Calculated properties

Formula  Symmetry  System  Functional  Nearest-neighbor distance averaged over all atoms [angstrom]  Separation of the film's two opposite outermost atomic planes [angstrom]  Minimum interatomic distance [angstrom]
(001) Fe2Pt3Ni surface  P2/m, #10  6.6 Å slab  PBE  2.630  4.352  2.621